Simulation summary

At the DFT (LDA) level, layered hexagonal phase of Zn₀.₆₇Mg₀.₃₃O with tin on 2.08% of the cation sites and a compensating cation-vacancy concentration of 2.08% of those sites, constrained to stay flat (relaxed lattice parameters and positions (zero stress), one Zn₃₀Mg₁₆SnO₄₈ SQS, no configurational averaging) (remark: the same calculation in HSE06 missed its lab check) shows a theoretical E_g (counting any defect levels) of 1.5 eV.
According to rev-vdW-DF2//r2SCAN+rVV10, the reaction HfCl4 → HfCl3* + Cl* at a full inhibitor layer of 1-hexyne (bound by BuCCH → C6H9* + ½ H2; 5.4 per nm²), less one molecule per cell, on clean W(110) (lateral cell area: 1.48 nm²) (remark: not checked against measurements; other bonds change too) has a ΔE_rxn (separated reactants → adsorbed products) of -0.10 eV.